PtNiGeSi (Pm), (001)-plane biaxial strain: +3%, cell clamped out of plane; PBE; average DOS within approximately ±0.2 eV of the Fermi level: 0.361 states/eV per atom; strain energy Es: 26.07 meV atom⁻¹; avg. in-plane stress (+ = tension): 8.913 GPa
ordered Na0.6Li0.4F (I4/mmm); PBE; V/N: 11.5 Å³ per atom
Pd2Ni2GeSi3 (Pm); PBEsol; E_f: -0.54 eV per atom
4H-SiC, +0.5% equibiaxial strain in (0001); PBEsol; lowest Γ-point phonon frequency excluding acoustic modes (imaginary reported as negative): 188.7 cm-1; ⟨ε∞⟩: 7.230; vs expt.: unstrained SiC (4H, P63mc): electronic permittivity 6.56 (in the basal plane)
InCuO (Cmme); PBEsol (remark: doubtful); lattice parameter c: 4.039 Å
CdMnCl4, 2D sheet, uniaxial strain εyy = +1%, y in-plane and ⊥ shortest lattice vector; PBE+U; magnetic moment per atom: 0.83 μB per atom
ordered Al0.5In0.5GaO3 (P-3m1); PBEsol; elastic-constant Debye temperature TD: 543.6 K
ordered Si0.5Ge0.25Sn0.25 (Pmm2), +3% equibiaxial strain in (001); LDA; cell parameter a: 4.144 Å; unit-cell parameter b: 4.170 Å; lattice parameter c: 5.583 Å; crystal density: 4.260 g/cm³; average nearest-neighbor distance: 2.461 Å; minimum distance from Si to its nearest neighbors: 2.414 Å